Computed values

HSE06 gives zirconium incorporated on the copper sublattice (ZrCu) in copper(I) tetracyanoborate (space group P-43m) (1/4 substitution) (remark: doubtful: the run may have ended in a false, metastable or unconverged electronic or spin state) a computed highest occupied to lowest unoccupied eigenvalue gap of 0.310 eV.
AM05 predicts that a neutral In vacancy (site 2 of 2) in In2Al2BAs5 (space group R3m) (40-atom cell) has a computed highest occupied to lowest unoccupied eigenvalue gap of 0.000 eV.
PBEsol predicts that platinum incorporated on the calcium sublattice (PtCa) in rock salt calcium oxide (space group Fm-3m) (1/16 substitution) has a computed highest occupied to lowest unoccupied eigenvalue gap of 0.598 eV.
HSE06 predicts that iron incorporated on the zinc sublattice (FeZn) in ilmenite-type zinc metastannate (1/8 substitution) has a computed highest occupied to lowest unoccupied eigenvalue gap of 0.746 eV, a total magnetization of the cell of 4 μ_B and a maximum atom-resolved spin moment of 3.690 μ_B.